Calculated properties

We ran RPBE on r²SCAN+rVV10 geometries on one yttrium atom on an unsupported 1T-phase PtS2 monolayer with one sulfur vacancy on the upper side (remark: the same calculation in r2SCAN+rVV10 missed its lab check) and found that its binding energy at the most stable site, relative to the free atom (positive = bound) is 5.77 eV, its energy at the penetration transition state, referenced to the free atom is -3.75 eV, its relative energy of the deepest site (zero: adatom on pristine sheet) is -2.00 eV and its energy at the through-sheet saddle point with respect to an adatom on the defect-free sheet is 0.01 eV.
When MoH* → Mo* + H* on Mo(110) is calculated with RPBE//rev-vdW-DF2 (remark: this method puts whole depositions too far uphill), the energy of reaction with all species adsorbed separately is -0.16 eV.